K₂AgF₅ in P4/mmm; PET-MAD-S 1.6 (machine-learned potential); Hill-averaged shear modulus GH 4.34 GPa; Young's modulus (Voigt–Reuss–Hill average) 12.27 GPa; C11 39.04 GPa; C12 7.13 GPa; C13 17.67 GPa; C33 64.72 GPa
Sr2CaIn2Sb4 in C2/m; MACE-MPA-0 (machine-learned potential); Hill-averaged shear modulus GH 11.35 GPa; Young's modulus (Voigt–Reuss–Hill average) 29.75 GPa; maximum zone-centre vibrational frequency of the computational cell 169.4 cm-1; Poisson's ratio (Voigt–Reuss–Hill average) 0.311; aggregate compressional wave velocity VP 2.806 km/s; shear sound speed (polycrystalline) 1.470 km/s